Simulation summary

| Crystal | Symmetry | System | Functional | Remark | Result |
|---|---|---|---|---|---|
| Ba3Tm2O5Cl2 | I4/mmm | neutral vacant Ba site (12-fold site), supercell of 24 atoms | GGA-PBEsol | - | net spin moment of the cell 10 μB; largest spin moment on one atom 1.945 μB |
| In2Ga4P5As | P3m1 | Pb dopant on a Ga site (site 2 of 4), Pb doping level: 25% | r2SCAN+rVV10 | doubtful: the moment doesn't fit the electron count, so bands are partly filled on this k-mesh | net spin moment of the cell 0.714 μB; largest spin moment on one atom 0.170 μB |
| In2Al2PAs3 | P-4m2 | Ge dopant on a P site, 1/4 substitution | GGA-PBEsol | doubtful | net spin moment of the cell 0.247 μB; largest spin moment on one atom 0.053 μB |
| UWB4 | Cmmm | neutral U vacancy, 24-atom cell | GGA-PBEsol | doubtful | net spin moment of the cell 1.64 μB |
| Ga6P3As2Sb | Pm | neutral vacant As site (site 2 of 2), supercell of 24 atoms | AM05 | doubtful | net spin moment of the cell 0.381 μB; largest spin moment on one atom 0.039 μB |
| CuBC4N4 | P-43m | Cl dopant on a C site, 1/16 substitution | SCAN+rVV10 | - | net spin moment of the cell 1 μB; largest spin moment on one atom 0.556 μB |
| Ga4B3P7 | Cm | neutral vacant P site (site 5 of 7), supercell of 42 atoms | r2SCAN+D3(BJ) | - | net spin moment of the cell 1 μB; largest spin moment on one atom 0.331 μB |
| CsHS2O7 | P-1 | P dopant on an O site (site 7 of 7), 1/28 substitution | vdW-DF2 | - | net spin moment of the cell 1.008 μB; largest spin moment on one atom 0.401 μB |
| wolframite InTaO4 | P2/c | Re substituting for Ta, 1 in 4 | GGA-PBEsol | - | net spin moment of the cell 2 μB; largest spin moment on one atom 0.927 μB |
| InHS | P-1 | Sb dopant on a S site, 1/8 substitution | r2SCAN+D3(BJ) | - | net spin moment of the cell 1 μB; largest spin moment on one atom 0.235 μB |
| PtPd3Ni4 | C2/m | Au dopant on a Pd site (next to 8 Ni and 4 Pd), 1/12 substitution | r²SCAN | doubtful: the cells may differ in a second way, such as a distortion that only some of them made, so their differences needn't come from the stated change | net spin moment of the cell 19.8 μB; largest spin moment on one atom 0.998 μB |
| ilmenite-type ZnSnO3 | - | P dopant on a Zn site, P doping level: 25% | TM | - | net spin moment of the cell 0.967 μB; largest spin moment on one atom 0.326 μB |
| NaCu2H2Se2O10 | C2/m | neutral vacant O site (site 2 of 4), supercell of 34 atoms | GGA-PBEsol | - | net spin moment of the cell 1.999 μB; largest spin moment on one atom 0.353 μB |
| NiCo2Ge2 | Pmma | Au dopant on a Co site (10-fold site), 1/12 substitution | r²SCAN | doubtful | net spin moment of the cell 4.829 μB |
| Mg2Zn2S3Te | P3m1 | neutral Zn interstitial, 32-atom cell | GGA-PBEsol | doubtful | net spin moment of the cell 0.104 μB; largest spin moment on one atom 0.023 μB |
| LiBaInCl6 | P312 | neutral native Cl interstitial, supercell of 27 atoms | r²SCAN | - | net spin moment of the cell 1 μB; largest spin moment on one atom 0.531 μB |